Simulation summary

r2SCAN run on amorphous In-Zn-O with In:Zn = 2:1, O atom (bonded to 3 In; 3.11 Å from the defect) at an O vacancy holding one H (charge +1; as H on metal; the missing O was bonded to 3 In and 1 Zn; nearest metals In at 2.1 Å, In at 2.2 Å, In at 2.5 Å, Zn at 2.7 Å and In at 3.6 Å) (remark: such values missed their lab check; a learned potential made the glass; includes a lasting rearrangement of the glass) finished: ¹⁷O quadrupolar coupling constant C_Q = 4.12 MHz, quadrupole asymmetry parameter η = 0.41
r2SCAN run on wurtzite-type AlN with zinc substituted on 12.5% and germanium on 12.5% of the cation sites, stress-free, one quasi-random Al36Zn6Ge6N48 cell, lowest unconstrained path found for polarization reversal in 48 formula units (remark: not checked against measurements) finished: ferroelectric switching barrier = 85.3 meV per formula unit
r2SCAN run on HfO2 in Pca21, Sr on Hf's site next to interstitial H, charge -3, C1 symmetry finished: average H–Hf bond length over 2 bonds to the defect H = 2.021 Å, total spin magnetic moment = 0 μB
RPBE on r²SCAN geometries run on titanium mononitride in Fm-3m, no. 225, rhodium diffusing by the vacancy mechanism, on N's site, paired with a vacancy of N (remark: not checked against measurements) finished: vacancy–solute binding energy, positive for attraction = 0.05 eV
PBEsol on HSE06 geometries run on zinc-blende gallium(III) arsenide in F-43m, no. 216, sodium-on-gallium substitution, charge -1, spin 1/2, about C3v symmetry, nucleus: As with 4 Ga at 2.45 to 2.46 Å, 3.59 Å from the atom with the most spin, mean of 3 alike finished: ⁷⁵As nuclear quadrupole coupling constant = 4.80 MHz, Voronoi spin population of the atom = 0.044 electrons
PBEsol run on SrZrO3 (perovskite, 8 f.u.) with Ca-for-Zr substitution (×1) and O vacancy (×1), lowest arrangement found, stress-free, space group P1, pseudocubic axes a ≤ b ≤ c (remark: the same calculation in PBEsol on the r2SCAN+rVV10 structure missed its lab check) finished: clamped-ion permittivity ε∞,a = 4.49, clamped-ion permittivity along the b axis = 4.44, electronic (ion-clamped) permittivity along c = 4.48
r²SCAN-D4/SMD//B3LYP-D4 run on B–O bond breaking by OH⁻(aq) in the BF2-OSi(OH)3 cluster model of borosilicate glass, 3 further explicit waters, etchant at 1 mol/L, associative path (remark: this method missed its lab check; the change with temperature is unreliable; rough, as its top isn't a saddle) finished: common logarithm of the transition-state theory (TST) rate per bond per second in 1 molar etchant at 80 °C = -0.1
r²SCAN molecular dynamics run on clean wurtzite ZnO(10-10) surface, recoil ejection of Zn from the surface, kick along the outward normal to the Zn atom, which has 3 Zn-O bonds to the surface and lies 0.34 Å below the highest atom, 1.34 nm² cell at 0 K (remark: not checked against measurements) finished: estimated outward kinetic energy of the ejected Zn atom after a recoil of 9.847 eV = 0.18 eV, estimated outward kinetic energy of the ejected Zn atom after a recoil of 10.44 eV = 1.46 eV, estimated outward kinetic energy of the ejected Zn atom after a recoil of 11.67 eV = 3.24 eV
harmonic transition-state theory on optB88-vdW//rev-vdW-DF2 run on reaction NiCp(NO)* → Ni(NO)* + (Cp)* on Al/Ni-terminated NiAl(110) precovered with 3.0 (Cp) per nm², 1.64 nm² cell (remark: the same calculation in rev-vdW-DF2 missed its lab check on clean surfaces' barriers; a lower path may have been missed; only an estimate, as no saddle converged; may be too fast, as any rise to the separated fragments isn't counted) finished: log10 of the rate constant of the forward reaction in s⁻¹ at 200 °C = -7.6, log10 of the rate constant of the forward reaction in s⁻¹ at 300 °C = -3.6, log10 of the rate constant of the forward reaction in s⁻¹ at 400 °C = -0.9, log10(sr) at 300 °C, with sr the reactive sticking coefficient without blocking by the layer = -5.0
r2SCAN run on amorphous-phase Ga2O3, O atom (bonded to 3 Ga; 3.38 Å from the defect) at an O vacancy holding two H (charge 0; as two H on metals; the missing O was bonded to 3 Ga; nearest metals Ga at 1.6 Å, Ga at 2.0 Å, Ga at 2.1 Å, Ga at 3.0 Å and Ga at 3.6 Å) (remark: not checked against measurements; a learned potential made the glass; with the core hole its sign may differ) finished: initial-state O 1s core-level shift (CLS) from the mean O binding energy in the defect-free film = 0.25 eV, defect-induced initial-state shift in the O 1s binding energy of the same atom = 0.12 eV
rev-vdW-DF2 run on reaction Ni(dmap)2* → Ni(CH3N(CH3)CH2C(CH3)O)(dmap)* + H* on Ni/Si-terminated NiSi(111) precovered with 5.2 Cl per nm², 1.54 nm² cell, dmap: 1-dimethylamino-2-propoxide (remark: this method missed its lab check on clean surfaces' barriers; the layer rearranges into a higher form than its reference, and a lower one may exist; the search may have missed a lower arrangement of the layer; it binds differently on the clean surface) finished: change in transition-state energy from the clean surface, with both energies relative to the gas = 1.66 eV
HISS run on (V_O + Cl) near the interface of amorphous Al2O3 with overlying orthorhombic Hf0.5Zr0.5O2(100), 0.0 Å into the amorphous Al2O3 from interface 1 (remark: one site in one model; a metastable level in HSE06; the same calculation in HSE06 missed its lab check) finished: defect charge transition energy (+1/0) above the valence band edge of orthorhombic Hf0.5Zr0.5O2 = 5.85 eV, defect charge transition energy (0/-1) above the valence band edge of orthorhombic Hf0.5Zr0.5O2 = 6.08 eV
ωB97M-V//ωB97X-D3(BJ) run on TiI4 + Ga(CH3)3 → Ti(CH3)I3 + Ga(CH3)2I (gas-phase ligand exchange) (remark: not checked against measurements) finished: relative enthalpy ΔH of the singlet TS in step 2 of 2 at 298 K (separated reactants as zero) = 6.5 kJ mol⁻¹
HSE06-D3(BJ)//r²SCAN+rVV10 run on (111)-oriented silicon in which every top surface atom carries one Br atom, etch step (*Si)3SiBr + HF(g) → (*Si)2SiBrF + *SiH (HF breaking the Si-Si back bond), 1.15 nm² cell (remark: r2SCAN+rVV10 missed its lab check on barriers; a higher saddle may lie on the way; other bonds change too; the product probably lies well above its usual form) finished: backward activation energy Ea,b = 1.73 eV
RPBE on r²SCAN geometries run on Ta5N6 in P6_3/mcm, no. 193, silicon-on-nitrogen substitution (remark: not checked against measurements) finished: solution energy of Si relative to bulk Si and N2 = 3.86 eV
LDA on r²SCAN+rVV10 geometries run on a shorted capacitor of polar (Pca21) HfO2 (111) between Ru(0001) electrodes, 6 cation planes thick, hcp Ru strained to fit the film, abrupt single-domain model, polarization counted from cubic fluorite, polarized from bottom to top, with one O vacancy just above cation plane 1 from the bottom (by its place in the cubic fluorite), on a site that is threefold in the bulk, one per 45 Å², neutral cell (remark: not checked against measurements; the vacancy moved to another sort of site, and these values are for that one) finished: uncorrected E_vac relative to O2 at 0 K = 3.93 eV